Relaxed structures from a DFT study of Tl on Si's site at the perfect 60° dislocation in Si (Fd-3m)

They can include metastable forms and reference structures, such as a clean host or a free molecule. Learned potentials proposed many of the starting structures, and made any amorphous part.

The defect in the dipole's cell (Si575Tl), relaxed in r2SCAN:
576
Lattice="18.2425 -18.9558 -1.0481 21.6862 18.9558 0.6063 0 0 15.3992" pbc="T T T"
Si 23.817 -0.4 -0.184
Si 25.957 0.445 -0.19
Si 17.622 -2.761 -0.065
Si 19.821 -16.203 0.007
Si 22.104 -15.406 0.02
Si 20.051 -6.719 0.048
Si 22.263 -5.922 0.047
Si 15.472 -3.597 0.003
Si 22.105 -3.555 -0.036
Si 24.313 -2.737 -0.019
Si 15.494 -15.421 0.061
Si 15.642 -13.074 0.133
Si 22.268 -13.04 0.069
Si 24.539 -12.281 0.11
Si 17.846 -12.246 0.086
Si 17.892 -9.887 0.104
Si 24.585 -9.893 0.107
Si 20.103 -9.083 0.079
Si 13.498 -6.835 0.143
Si 26.846 -6.685 0.121
Si 15.64 -5.951 0.083
Si 11.298 -3.178 0.139
Tl 29.169 -3.232 0.115
Si 13.538 -9.153 0.172
Si 26.833 -9.096 0.166
Si 29.107 -5.891 0.187
Si 11.339 -9.885 0.341
Si 10.893 -0.93 0.328
Si 31.732 -2.575 0.369
Si 32.308 -0.285 0.448
Si 9.129 -6.142 0.48
Si 38.801 -0.424 0.51
Si 34.552 0.431 0.514
Si 6.914 -6.785 0.604
Si 9.145 -3.857 0.588
Si 34.968 2.754 0.726
Si 4.997 -2.744 0.755
Si 30.787 3.836 0.892
Si 33.021 6.765 0.877
Si 5.439 -0.409 0.967
Si 7.712 0.313 1.036
Si 1.148 0.411 0.971
Si 30.806 6.121 1.002
Si 8.401 2.621 1.131
Si 28.596 9.865 1.139
Si 29.041 0.888 1.154
Si 28.637 3.14 1.34
Si 10.842 3.291 1.34
Si 10.841 5.743 1.295
Si 26.437 6.815 1.337
Si 13.087 9.054 1.314
Si 26.397 9.133 1.309
Si 24.305 13.069 1.348
Si 17.675 5.913 1.434
Si 24.291 5.941 1.398
Si 13.096 6.631 1.359
Si 19.886 6.71 1.433
Si 19.835 9.074 1.402
Si 15.342 9.861 1.374
Si 22.046 9.881 1.377
Si 22.098 12.24 1.395
Si 15.392 12.256 1.372
Si 17.667 13.021 1.412
Si 24.466 15.421 1.419
Si 15.622 2.724 1.495
Si 22.305 2.748 1.545
Si 17.83 3.547 1.516
Si 24.454 3.59 1.479
Si 17.845 15.39 1.462
Si 20.127 16.188 1.474
Si 13.974 -0.456 1.672
Si 20.534 -0.411 1.726
Si 16.113 0.388 1.661
Si 22.712 0.406 1.733
Si 27.151 -0.269 1.793
Si 18.758 -15.399 1.945
Si 18.75 -3.567 1.876
Si 14.373 -2.806 1.921
Si 20.934 -2.76 1.866
Si 16.523 -16.237 1.968
Si 18.929 -13.038 2.001
Si 21.167 -12.238 1.995
Si 21.22 -9.869 2.005
Si 16.794 -9.098 2.034
Si 23.457 -9.079 2.02
Si 16.737 -6.744 2.009
Si 23.426 -6.697 1.983
Si 18.922 -5.928 1.964
Si 25.661 -5.88 2.016
Si 12.362 -3.908 2.044
Si 25.514 -3.489 1.967
Si 14.574 -12.263 2.065
Si 14.611 -9.926 2.094
Si 27.975 -9.927 2.111
Si 30.233 -6.664 2.139
Si 12.435 -6.19 2.119
Si 27.691 -2.554 2.113
Si 32.519 -5.881 2.242
Si 10.236 -9.165 2.303
Si 32.705 -3.49 2.302
Si 31.18 0.704 2.256
Si 10.23 -6.865 2.365
Si 35.029 -2.767 2.369
Si 35.517 -0.428 2.44
Si 8.129 -2.949 2.547
Si 37.781 0.38 2.457
Si 5.867 -5.963 2.551
Si 5.943 -3.637 2.65
Si 33.952 3.613 2.666
Si 10.847 -0.897 2.772
Si 31.748 2.93 2.758
Si 34.053 5.942 2.774
Si 2.195 -0.396 2.898
Si 4.481 0.406 2.935
Si 8.57 -0.667 2.957
Si 4.954 2.743 2.993
Si 29.714 6.826 2.975
Si 29.697 9.128 3.037
Si 7.3 3.465 3.059
Si 7.419 5.855 3.092
Si 27.549 6.043 3.244
Si 9.708 6.596 3.198
Si 11.974 9.876 3.24
Si 25.309 9.935 3.226
Si 12.148 2.625 3.321
Si 14.286 5.874 3.306
Si 16.519 6.692 3.346
Si 23.187 6.732 3.321
Si 16.481 9.072 3.309
Si 23.134 9.086 3.296
Si 18.72 9.86 3.326
Si 18.775 12.23 3.335
Si 25.347 12.261 3.26
Si 21.016 13.031 3.33
Si 25.538 2.821 3.435
Si 14.396 3.492 3.383
Si 21.173 3.559 3.449
Si 27.642 3.717 3.368
Si 21.003 5.918 3.365
Si 21.2 15.392 3.39
Si 23.442 16.221 3.372
Si 12.689 0.307 3.5
Si 18.99 2.749 3.463
Si 17.218 -0.423 3.628
Si 19.382 0.401 3.622
Si 23.916 -0.388 3.684
Si 26.069 0.525 3.699
Si 15.483 -3.602 3.847
Si 22.083 -3.551 3.824
Si 17.63 -2.766 3.791
Si 24.29 -2.743 3.844
Si 19.825 -16.196 3.86
Si 15.463 -15.433 3.898
Si 22.105 -15.393 3.87
Si 22.272 -13.027 3.919
Si 17.838 -12.253 3.933
Si 20.099 -9.086 3.927
Si 20.049 -6.72 3.894
Si 15.639 -5.957 3.938
Si 22.262 -5.92 3.894
Si 11.22 -2.997 3.851
Si 15.628 -13.079 3.971
Si 24.545 -12.265 3.957
Si 17.887 -9.892 3.953
Si 24.593 -9.872 3.954
Si 26.849 -9.074 4.013
Si 13.511 -6.874 4.047
Si 26.839 -6.649 3.966
Si 29.088 -5.759 4.018
Si 29.052 -3.301 3.996
Si 13.542 -9.184 4.051
Si 11.336 -9.908 4.197
Si 31.504 -2.643 4.178
Si 32.064 -0.308 4.202
Si 9.138 -6.097 4.317
Si 34.407 0.407 4.323
Si 6.925 -6.758 4.445
Si 9.138 -3.799 4.412
Si 38.817 -0.428 4.369
Si 5.022 -2.746 4.622
Si 34.921 2.732 4.559
Si 33.012 6.741 4.735
Si 1.141 0.419 4.819
Si 30.799 3.781 4.765
Si 5.54 -0.421 4.858
Si 30.798 6.078 4.863
Si 7.883 0.291 4.974
Si 8.434 2.627 4.993
Si 28.6 9.89 4.983
Si 26.424 6.856 5.132
Si 26.394 9.167 5.129
Si 10.857 3.297 5.2
Si 10.848 5.745 5.151
Si 24.288 5.956 5.248
Si 13.102 6.623 5.218
Si 13.095 9.04 5.175
Si 15.345 9.858 5.228
Si 22.046 9.883 5.227
Si 22.099 12.243 5.248
Si 15.393 12.253 5.222
Si 24.311 13.065 5.21
Si 15.609 2.724 5.342
Si 28.714 2.977 5.324
Si 24.438 3.607 5.343
Si 17.671 5.91 5.285
Si 19.884 6.708 5.286
Si 19.835 9.074 5.253
Si 17.67 13.015 5.265
Si 17.869 15.381 5.327
Si 24.481 15.42 5.283
Si 20.141 16.185 5.332
Si 22.295 2.755 5.389
Si 17.824 3.542 5.366
Si 13.84 -0.502 5.495
Si 16.007 0.376 5.495
Si 22.707 0.411 5.55
Si 20.542 -0.411 5.558
Si 18.745 -3.572 5.734
Si 20.924 -2.76 5.723
Si 27.237 -0.32 5.677
Si 16.504 -16.234 5.81
Si 18.748 -15.403 5.792
Si 21.164 -12.24 5.846
Si 23.416 -6.702 5.834
Si 18.928 -5.931 5.815
Si 12.287 -3.74 5.806
Si 25.534 -3.505 5.792
Si 14.373 -2.81 5.758
Si 18.924 -13.042 5.851
Si 14.59 -12.278 5.921
Si 21.217 -9.871 5.855
Si 16.798 -9.097 5.885
Si 23.455 -9.083 5.871
Si 16.744 -6.742 5.859
Si 12.386 -6.065 5.935
Si 25.651 -5.889 5.872
Si 27.789 -2.641 5.874
Si 14.627 -9.952 5.954
Si 27.975 -9.914 5.959
Si 30.224 -6.609 5.977
Si 10.238 -9.147 6.144
Si 32.516 -5.869 6.087
Si 32.636 -3.477 6.118
Si 10.221 -6.845 6.205
Si 34.99 -2.758 6.187
Si 35.464 -0.42 6.247
Si 31.367 0.648 6.219
Si 37.752 0.384 6.285
Si 5.885 -5.958 6.407
Si 8.192 -2.95 6.42
Si 29.088 0.877 6.405
Si 5.99 -3.628 6.513
Si 33.993 3.619 6.53
Si 31.806 2.931 6.632
Si 34.069 5.945 6.63
Si 2.178 -0.392 6.73
Si 4.444 0.419 6.746
Si 4.955 2.751 6.835
Si 29.705 6.846 6.814
Si 8.773 -0.725 6.914
Si 7.301 3.483 6.899
Si 7.42 5.869 6.937
Si 29.699 9.146 6.877
Si 9.709 6.608 7.045
Si 27.573 3.889 7.133
Si 27.5 6.171 7.06
Si 23.139 9.094 7.147
Si 11.965 9.908 7.068
Si 25.327 9.911 7.087
Si 25.366 12.248 7.115
Si 12.152 2.593 7.18
Si 14.394 3.479 7.24
Si 14.285 5.861 7.163
Si 21.011 5.917 7.215
Si 16.516 6.687 7.198
Si 23.192 6.744 7.173
Si 16.48 9.068 7.161
Si 18.718 9.857 7.178
Si 18.772 12.225 7.188
Si 21.012 13.027 7.182
Si 21.2 15.387 7.245
Si 23.433 16.225 7.218
Si 18.989 2.749 7.313
Si 25.555 2.795 7.258
Si 21.175 3.556 7.302
Si 17.213 -0.42 7.442
Si 12.752 0.28 7.424
Si 23.816 -0.402 7.515
Si 19.389 0.402 7.452
Si 25.957 0.443 7.507
Si 17.611 -2.762 7.634
Si 19.822 -16.199 7.707
Si 22.108 -15.4 7.72
Si 20.047 -6.722 7.747
Si 22.258 -5.925 7.746
Si 15.464 -3.599 7.703
Si 22.097 -3.558 7.662
Si 24.309 -2.74 7.681
Si 15.476 -15.435 7.761
Si 15.633 -13.084 7.832
Si 22.274 -13.032 7.769
Si 17.839 -12.252 7.785
Si 24.548 -12.268 7.81
Si 17.888 -9.892 7.804
Si 24.594 -9.872 7.806
Si 20.1 -9.086 7.779
Si 13.497 -6.835 7.842
Si 26.842 -6.645 7.82
Si 15.638 -5.951 7.782
Si 29.09 -3.302 7.836
Si 11.299 -3.178 7.839
Si 13.537 -9.153 7.871
Si 26.851 -9.072 7.866
Si 29.098 -5.756 7.885
Si 11.338 -9.885 8.041
Si 10.894 -0.93 8.028
Si 31.539 -2.639 8.051
Si 32.226 -0.328 8.143
Si 9.129 -6.142 8.179
Si 38.799 -0.423 8.21
Si 34.502 0.393 8.214
Si 6.915 -6.785 8.304
Si 9.146 -3.857 8.288
Si 34.943 2.729 8.425
Si 5.004 -2.744 8.454
Si 30.789 3.838 8.591
Si 33.021 6.766 8.576
Si 5.443 -0.409 8.666
Si 7.715 0.313 8.736
Si 1.149 0.413 8.671
Si 30.806 6.123 8.701
Si 8.403 2.623 8.831
Si 28.597 9.866 8.839
Si 29.041 0.91 8.851
Si 28.635 3.158 9.04
Si 10.843 3.292 9.04
Si 10.842 5.745 8.995
Si 26.437 6.816 9.038
Si 13.085 9.063 9.014
Si 26.398 9.135 9.009
Si 24.307 13.068 9.048
Si 17.675 5.912 9.134
Si 24.289 5.947 9.093
Si 13.095 6.635 9.059
Si 19.887 6.709 9.133
Si 19.837 9.073 9.102
Si 15.343 9.864 9.074
Si 22.048 9.881 9.079
Si 22.1 12.24 9.096
Si 15.387 12.26 9.072
Si 17.664 13.022 9.112
Si 24.475 15.419 9.118
Si 15.623 2.719 9.195
Si 22.304 2.749 9.241
Si 17.829 3.547 9.217
Si 24.451 3.598 9.168
Si 17.834 15.391 9.162
Si 20.123 16.189 9.174
Si 13.973 -0.457 9.372
Si 20.529 -0.411 9.421
Si 16.113 0.385 9.361
Si 22.707 0.405 9.43
Si 27.175 -0.294 9.455
Si 18.754 -15.4 9.642
Si 18.741 -3.569 9.571
Si 25.537 -3.495 9.639
Si 14.37 -2.807 9.623
Si 20.921 -2.76 9.558
Si 16.518 -16.238 9.666
Si 18.928 -13.039 9.7
Si 21.167 -12.237 9.694
Si 21.219 -9.869 9.704
Si 16.793 -9.099 9.733
Si 23.457 -9.078 9.721
Si 16.735 -6.745 9.708
Si 23.419 -6.697 9.683
Si 18.919 -5.929 9.664
Si 25.654 -5.881 9.722
Si 12.36 -3.909 9.745
Si 27.786 -2.611 9.682
Si 14.572 -12.265 9.765
Si 14.609 -9.928 9.793
Si 27.974 -9.919 9.811
Si 30.224 -6.615 9.842
Si 12.435 -6.191 9.819
Si 32.517 -5.879 9.948
Si 10.235 -9.164 10.003
Si 32.636 -3.491 9.992
Si 34.991 -2.764 10.049
Si 31.166 0.705 9.968
Si 10.229 -6.865 10.066
Si 35.501 -0.432 10.137
Si 8.131 -2.95 10.247
Si 37.771 0.38 10.152
Si 5.868 -5.963 10.251
Si 5.946 -3.638 10.35
Si 33.95 3.61 10.367
Si 10.848 -0.898 10.473
Si 31.746 2.931 10.46
Si 34.052 5.94 10.473
Si 2.199 -0.396 10.595
Si 4.484 0.407 10.633
Si 8.571 -0.668 10.657
Si 4.956 2.745 10.692
Si 29.714 6.826 10.675
Si 29.696 9.128 10.736
Si 7.301 3.468 10.758
Si 7.421 5.859 10.791
Si 27.549 6.044 10.945
Si 9.71 6.601 10.896
Si 11.964 9.903 10.922
Si 25.31 9.934 10.927
Si 12.149 2.624 11.02
Si 14.289 5.868 11
Si 16.52 6.692 11.045
Si 23.189 6.73 11.022
Si 16.482 9.073 11.008
Si 23.136 9.084 10.997
Si 18.721 9.859 11.024
Si 18.775 12.228 11.033
Si 25.348 12.26 10.96
Si 21.017 13.031 11.029
Si 25.543 2.818 11.107
Si 14.398 3.488 11.081
Si 21.175 3.558 11.148
Si 27.645 3.719 11.074
Si 21.005 5.917 11.065
Si 21.208 15.391 11.082
Si 23.448 16.221 11.066
Si 12.69 0.306 11.201
Si 18.991 2.748 11.162
Si 17.219 -0.424 11.328
Si 19.382 0.4 11.321
Si 23.913 -0.387 11.374
Si 26.069 0.523 11.365
Si 15.483 -3.602 11.548
Si 22.082 -3.553 11.498
Si 17.631 -2.768 11.491
Si 24.288 -2.742 11.52
Si 19.825 -16.196 11.556
Si 15.461 -15.434 11.598
Si 22.105 -15.393 11.568
Si 22.272 -13.027 11.618
Si 17.838 -12.253 11.633
Si 20.099 -9.086 11.627
Si 20.049 -6.72 11.594
Si 15.639 -5.957 11.638
Si 22.261 -5.921 11.595
Si 11.22 -2.998 11.553
Si 15.628 -13.079 11.67
Si 24.545 -12.265 11.657
Si 17.887 -9.892 11.652
Si 24.593 -9.872 11.655
Si 26.849 -9.074 11.716
Si 13.511 -6.875 11.747
Si 26.838 -6.649 11.671
Si 29.087 -5.759 11.742
Si 29.05 -3.301 11.657
Si 13.541 -9.185 11.751
Si 11.335 -9.909 11.896
Si 31.5 -2.643 11.904
Si 32.059 -0.308 11.912
Si 9.138 -6.097 12.017
Si 34.404 0.406 12.027
Si 6.924 -6.758 12.146
Si 9.138 -3.799 12.114
Si 38.818 -0.428 12.06
Si 5.022 -2.746 12.321
Si 34.919 2.731 12.26
Si 33.01 6.739 12.434
Si 1.142 0.419 12.512
Si 30.794 3.778 12.467
Si 5.54 -0.421 12.556
Si 30.796 6.076 12.563
Si 7.882 0.291 12.673
Si 8.434 2.626 12.691
Si 28.6 9.889 12.684
Si 10.848 5.745 12.848
Si 26.425 6.854 12.834
Si 26.394 9.165 12.83
Si 10.857 3.297 12.898
Si 24.293 5.945 12.944
Si 13.103 6.621 12.902
Si 13.096 9.037 12.854
Si 15.345 9.859 12.924
Si 22.048 9.88 12.928
Si 22.1 12.241 12.947
Si 15.392 12.255 12.929
Si 24.311 13.065 12.909
Si 15.611 2.723 13.041
Si 28.714 2.962 13.028
Si 24.447 3.591 13.033
Si 17.672 5.909 12.984
Si 19.885 6.707 12.985
Si 19.835 9.073 12.953
Si 17.67 13.015 12.96
Si 17.87 15.38 12.998
Si 24.481 15.419 12.981
Si 20.142 16.185 13.012
Si 22.299 2.754 13.087
Si 17.826 3.541 13.066
Si 13.842 -0.502 13.195
Si 16.009 0.376 13.196
Si 22.711 0.411 13.248
Si 20.547 -0.412 13.255
Si 27.205 -0.287 13.336
Si 18.756 -3.57 13.43
Si 20.939 -2.761 13.415
Si 27.685 -2.578 13.437
Si 16.51 -16.233 13.507
Si 18.751 -15.402 13.49
Si 18.925 -13.041 13.549
Si 21.164 -12.241 13.545
Si 23.421 -6.702 13.535
Si 18.93 -5.93 13.515
Si 12.289 -3.74 13.507
Si 25.5 -3.499 13.459
Si 14.375 -2.811 13.459
Si 14.59 -12.277 13.62
Si 21.217 -9.871 13.554
Si 16.8 -9.096 13.584
Si 23.455 -9.084 13.572
Si 16.746 -6.741 13.559
Si 12.386 -6.065 13.635
Si 25.656 -5.887 13.578
Si 14.628 -9.951 13.653
Si 27.976 -9.921 13.659
Si 30.235 -6.659 13.68
Si 10.238 -9.148 13.844
Si 32.517 -5.868 13.794
Si 32.698 -3.471 13.818
Si 10.221 -6.845 13.905
Si 35.028 -2.762 13.866
Si 35.481 -0.419 13.943
Si 31.37 0.644 13.932
Si 37.762 0.384 13.979
Si 5.884 -5.958 14.107
Si 8.19 -2.949 14.121
Si 29.084 0.851 14.107
Si 5.988 -3.628 14.213
Si 33.993 3.62 14.231
Si 31.805 2.929 14.332
Si 34.069 5.946 14.329
Si 2.175 -0.392 14.427
Si 4.442 0.418 14.444
Si 4.953 2.749 14.534
Si 29.705 6.845 14.515
Si 8.771 -0.725 14.614
Si 7.299 3.48 14.598
Si 7.418 5.865 14.636
Si 29.699 9.144 14.577
Si 9.708 6.604 14.743
Si 11.977 9.88 14.75
Si 27.575 3.88 14.835
Si 27.501 6.164 14.761
Si 23.14 9.088 14.846
Si 25.326 9.911 14.787
Si 25.364 12.248 14.815
Si 12.151 2.593 14.879
Si 14.394 3.482 14.937
Si 14.283 5.865 14.857
Si 21.012 5.916 14.915
Si 16.516 6.687 14.896
Si 23.196 6.735 14.871
Si 16.479 9.067 14.859
Si 18.717 9.858 14.876
Si 18.772 12.226 14.885
Si 21.011 13.028 14.879
Si 21.193 15.388 14.936
Si 23.427 16.225 14.913
Si 18.993 2.748 15.012
Si 25.554 2.792 14.962
Si 21.179 3.555 15.002
Si 17.218 -0.419 15.143
Si 12.753 0.28 15.123
Si 19.395 0.4 15.152
